According to r²SCAN, the (110) surface of Cu3TaTe4 (space group P-43m) has a γ_surf of 0.53 J m-2. At the r²SCAN level, the Ru2O5 (11-1) surface (space group C2/c, monoclinic) shows a γ_surf of 1.11 J m-2. According to r²SCAN, the Co2Si-type Sr2Ge (102) surface has a γ_surf of 0.68 J m-2. According to r²SCAN, the Pb3SnO8 (011) surface (space group Immm, orthorhombic) has a γ_surf of 1.04 J m-2. At the r2SCAN+rVV10 level, the NaSb2Te4 (10-14) surface (space group R-3m, rhombohedral) shows a γ_surf of 0.31 J m-2. At the r²SCAN level, the Y2ZnO4 (311) surface (space group Fd-3m, cubic) shows a γ_surf of 1.03 J m-2. According to r²SCAN, the (310) surface of Sc4Ge3 (space group I-43d) has a γ_surf of 1.48 J m-2. According to r²SCAN, the La4C5Cl2 (100) surface (space group C2/m, monoclinic) has a γ_surf of 0.67 J m-2.